Simulation summary

Calculations on dissociation of adsorbed AlH<sub>3</sub>I into AlH<sub>2</sub>I* and H* on Al-terminated Al<sub>3</sub>Ti(110) with optB88-vdW//rev-vdW-DF2 (remark: the same calculation in rev-vdW-DF2 missed its lab check) yield an activation barrier from the adsorbed reactant of 0.12 eV. With ωB97X-D3(BJ), we obtain for an intermediate of the gas-phase ligand exchange Nb(CH3O)5 + SiH2Cl2 → Nb(CH3O)4Cl + SiH2ClOCH3 (singlet, with both the old and the new bonds) an entropy at 298 K and 1 bar relative to the separated reactants of -192.9 J/(mol K) and a total Hirshfeld charge on the first reactant's atoms of 0.18 e. Calculations on the aqueous cleavage of the Si-H bond of SiF3-H by F⁻ (3 further explicit waters, etchant at 1 mol/L, associative path) with DLPNO-CCSD(T)/CBS//B3LYP-D4 plus ωB97M-V/SMD solvation (remark: this method missed its lab check) yield a Gibbs energy of the reactant complex relative to the separated reactants (25 °C) of 31.5 kJ/mol, a Gibbs energy of the first intermediate relative to the separated reactants (adduct, 25 °C) of -30.6 kJ/mol, a Gibbs energy of the second transition state relative to the separated reactants (Si-O forms, 25 °C) of -9.8 kJ/mol, a Gibbs energy of the second intermediate relative to the separated reactants (adduct, 25 °C) of -10.9 kJ/mol, a Gibbs energy of the third transition state relative to the separated reactants (Si-H breaks and 3 H transfers, 25 °C) of 57.7 kJ/mol and a Gibbs energy of the product complex relative to the separated reactants (25 °C) of -119.0 kJ/mol. With PBE0-D3(BJ)/SMD//B3LYP-D4, we obtain for the aqueous cleavage of the Si-H bond of Si-H on the dimer of a nine-atom cage cut from Si(100) and capped with H (a cluster model of silicon) by HF2⁻ (3 further explicit waters, etchant at 1 mol/L, associative path) (remark: this method missed its lab check; the change with temperature is unreliable) a log10 of the Eyring rate per bond in s⁻¹ (80 °C, 1 mol/L of etchant) of -4.5. With HSE06 on r2SCAN geometries, we obtain for an In atom (neighbours O at 2.08, 2.09, 2.10 and 2.33 Å; nearest metal Zn at 3.01 Å; 1.84 Å from the defect) with the most spin in its sphere at an O vacancy (charge +1; the missing O was bonded to 2 In and 2 Zn; nearest metals In at 1.8 Å, In at 2.1 Å, Zn at 2.2 Å, Zn at 2.3 Å and Ga at 3.4 Å) in low-density amorphous InGaZnO<sub>4</sub> (5.24 g/cm³) (remark: a learned potential made the glass; this form is never the stable one in HSE06) a net s spin on the atom (in its PAW sphere) of 0.123 electrons, a net p spin on the atom (in its PAW sphere) of 0.099 electrons and a net d spin on the atom (in its PAW sphere) of 0.005 electrons. Calculations on the reaction Ir(C2H4)2(acac)(g) + 3/2 N2H4(g) → Ir(s) + 2 C2H4(g) + 3 HCN(g) + 2 CO(g) + 5 H2(g) (acac: acetylacetonate) with ωB97M-V with measured sublimation enthalpies (remark: this method missed its lab check) yield a reaction enthalpy at 298 K of 4.39 eV. With ωB97M-V/SMD//B3LYP-D4, we obtain for the aqueous cleavage of the Si-O bond of SiH(SiH3)2-OH (a cluster model of silicon) by HF (3 further explicit waters, etchant at 1 mol/L, associative path) (remark: this method missed its lab check) an electronic energy of the reactant complex relative to the separated reactants of -31.5 kJ/mol, an electronic energy of the first transition state relative to the separated reactants (Si-F forms and 2 H transfers) of 1.9 kJ/mol, an electronic energy of the intermediate relative to the separated reactants (adduct) of 0.1 kJ/mol, an electronic energy of the second transition state relative to the separated reactants (Si-O breaks and 2 H transfers) of 2.5 kJ/mol and an electronic energy of the product complex relative to the separated reactants of -48.7 kJ/mol. Calculations on CH3I adsorbed on Si-terminated C49-TiSi2(021) (axes a < c < b) with optB88-vdW//rev-vdW-DF2 (remark: the same calculation in rev-vdW-DF2 missed its lab check) yield an adsorption energy (negative if bound) of -0.56 eV and a formation energy (against CH4(g), HI(g) and H2(g)) of 0.07 eV. Calculations on the gas-phase reaction Hf(GeH3)Cl3 → HfCl3 + GeH3 with a collision-limit estimate on r2SCAN-D4//PBE0-D3(BJ) (remark: not checked against measurements) yield a log10 of an upper bound on the high-pressure rate constant in s⁻¹ (200 °C) of -8.7, a log10 of an upper bound on the high-pressure rate constant in s⁻¹ (300 °C) of -4.1 and a log10 of an upper bound on the high-pressure rate constant in s⁻¹ (400 °C) of -0.8. Calculations on tetragonal (P42/nmc) Hf0.5Zr0.5O2 with In on 12.5% of the cation sites and Nb on 12.5% of the cation sites (stress-free, one quasi-random Hf12Zr12In4Nb4O64 cell) with r²SCAN (remark: not checked against measurements; the tetragonal cell is distorted, and is tetragonal only on average; the cell is held, and may deform if free) yield a mean optical permittivity of 4.96. With r2SCAN on HSE06 geometries, we obtain for a defect pair of O at an interstitial site and a substitutional As impurity at the Si site in 4H-SiC (P6<sub>3</sub>mc, no. 186) (4H polytype, charge 0, spin 1/2, on the quasi-cubic site of Si, about C1 symmetry, nucleus: C with 4 Si at 1.86 to 1.88 Å, 1.86 Å from the atom with the most spin) (remark: this charge is never the stable one; probably depends on the cell's size; rough, as it's sensitive to the k-mesh; in a test radical the isotropic part was over 25% off the all-electron value) an isotropic ¹³C hyperfine coupling a of 49.1 MHz and an axial ¹³C hyperfine coupling b (A∥ = a + 2b) of 0.25 MHz. Calculations on Al at the Cu/TaN coincidence phase boundary, (111) plane of Cu against the Ta-terminated (0001) plane of WC-type TaN (one solute atom per 0.66 nm², matched at 4:3 surface cells, rotated by 30°, TaN strained by -0.6% and -0.6%) with r²SCAN (remark: this method missed its lab check; an idealized interface, with no sites tried inside the TaN; the host has moments that may be an artifact; the conductor would break within itself first) yield a Rice-Wang change in the work of separation per solute atom (negative if embrittling) (solute on the Cu fracture surface) of 0.01 eV and a change in the work of separation per area (solute on the Cu fracture surface) of 0.00 J/m². Calculations on the reaction O-H* + MoOCl4 → O-MoCl4(OH)* on a-SiO<sub>2</sub> with a surface OH coverage of 4.1 per nm² (1.45 nm² cell) with rev-vdW-DF2//r2SCAN+rVV10 (remark: not checked against measurements; one patch of a glass that a learned potential made; the product is barely a minimum; the slab has a lower form) yield a reaction energy (from the separated reactants to the adsorbed products) of -0.04 eV. Calculations on the reactant complex of the gas-phase ligand exchange MoCl5 + Al(CH3)3 → Mo(CH3)Cl4 + Al(CH3)2Cl (doublet) with ωB97X-D3(BJ) yield a Al-Cl distance (bond that the reaction forms) of 2.56 Å and a Al-Cl Mayer bond order (bond that the reaction forms) of 0.28. With rev-vdW-DF2, we obtain for *MoCl<sub>5</sub> → *MoCl<sub>4</sub> + *Cl on Mo(110) predosed with hydrogen to 5.3 atoms nm⁻² (1.12 nm² cell) (remark: this method missed its lab check on clean surfaces' barriers; it may split as it lands; further bonds break past the saddle) an activation barrier from the adsorbed reactant of 0.00 eV. With HSE, we obtain for an O atom (bonded to 1 Si at 1.68 Å, 1 Zr at 2.06 Å and 1 Hf at 2.26 Å; 2.1 Å from the defect's centre; 0.1 Å into the amorphous SiO2 from the interface) at an O vacancy (charge -1; spin moment 1 μB; 0.3 Å into the orthorhombic Hf0.5Zr0.5O2 from the interface) in a stack of orthorhombic Hf<sub>0.5</sub>Zr<sub>0.5</sub>O<sub>2</sub>(100) slab supported on non-crystalline SiO<sub>2</sub> (remark: one small model of the interface; the alloy is an ordered stand-in) an intrinsic-atomic-orbital (IAO) charge of O (ground state) of -0.83 e. Calculations on H adsorbed on clean Si(111)-2×2 (adatom and rest-atom structure), 7.8 atoms/nm² (1.53 nm² cell) with HSE06//r2SCAN+rVV10 (remark: a rebuilt layer, which a real surface needn't reach; r2SCAN+rVV10 missed its lab check on level shifts) yield a shift of the vacuum level from the unmodified surface (against the potential deep in the slab) of -0.22 eV. Calculations on Ru at the coincidence interface of Cu(001) with TiN(001) (one solute atom per 0.83 nm², matched at 13:9 surface cells, rotated by 33.7°, TiN strained by 1.5% and 1.5%) with r²SCAN (remark: not checked against measurements; an idealized interface, with no sites tried inside the TiN) yield a free-surface segregation energy from a substitutional site in bulk Cu (negative if bound) (solute on the TiN fracture surface) of 1.88 eV. Calculations on HCl adsorbed at the bare TiN(111) surface terminated by Ti atoms (coverage 1.08 per nm², intact) with vdW-DF2 (remark: at best metastable, as a reacted form is lower in r2SCAN+rVV10) yield a shortest bond from adsorbate Cl to surface Ti of 2.73 Å. With GGA-PBEsol, we obtain for site-exchange disorder in LuAl<sub>3</sub> (Pm-3m, no. 221) (long-range order parameter 0.74, where 1 is ordered and 0 random) a shortest distance from Lu to the nearest Lu of 2.97 Å, a shortest distance from Lu to the nearest Al of 2.82 Å and a shortest distance from Al to the nearest Al of 2.59 Å. With DD-PBE0 on HSE06 geometries, we obtain for a defect pair of a N-site vacancy and a substitutional Al impurity at the Si site in sinoite (Si<sub>2</sub>N<sub>2</sub>O) (charge +1, spin 1/2, about C1 symmetry, nucleus: Al with 1 O at 1.67 Å and 2 N at 1.78 Å, part of the defect, 3.67 Å from the atom with the most spin) (remark: this charge is never the stable one; not fully relaxed; the isotropic part lacks core polarization) an isotropic ²⁷Al hyperfine coupling a of -2.17 MHz and an axial ²⁷Al hyperfine coupling b (A∥ = a + 2b) of 0.45 MHz. With scalar-relativistic PBE0, we obtain for the Zr–Pb pair (neutral atoms, isolated) (lowest electronic state found, head-on collision, by centre-of-mass energy) (remark: not checked against measurements; lacks spin-orbit coupling, which matters here) a distance of closest approach (at 1 eV) of 2.145 Å, a distance of closest approach (at 3 eV) of 2.036 Å, a distance of closest approach (at 10 eV) of 1.821 Å, a distance of closest approach (at 30 eV) of 1.566 Å and a distance of closest approach (at 100 eV) of 1.258 Å. With r2SCAN+rVV10, we obtain for the 16-formula-unit anatase TiO<sub>2</sub> cell containing 1 substitutional Al_Ti and 1 interstitial Li_i (lowest arrangement found, stress-free, space group C2, the ideal anatase cell's axes a ≤ b) (remark: this method missed its lab check) a soft-mode frequency along a of 215 cm-1, a soft-mode frequency along b of 215 cm-1, a soft-mode frequency along c of 96 cm-1, a soft-mode share of the ionic permittivity along a of 0.18, a soft-mode share of the ionic permittivity along b of 0.18 and a soft-mode share of the ionic permittivity along c of 0.11. Calculations on Zn interstitial in a-LaAlO<sub>3</sub> (charge +1, Fermi level at mid-gap, mean over cells' lowest sites) with PBEsol on r2SCAN geometries (remark: not checked against measurements; a learned potential made the glass) yield a solution energy (against bulk Zn) of 1.25 eV and a solution energy (against a free Zn atom) of -0.33 eV.